DFT results

r2SCAN+D3(BJ)-ATM predicts that triclinic InPOTeSe2 in No. 1 has an electron effective mass m* of 0.83 mₑ.
r²SCAN predicts that cubic SnSi7C8 in No. 216 has an electron effective mass m* of 0.35 mₑ.
LDA+U predicts that monoclinic VBiO5 in No. 15 has an electron effective mass m* of 1.57 mₑ.
revTPSS gives trigonal GaBP2 in No. 156 (under biaxial strain of +3% in the (0001) plane, other dimensions fixed) a strain-induced change in total energy of 20.60 meV per atom and a ⟨σ_∥⟩ (tension positive) of 6.781 GPa.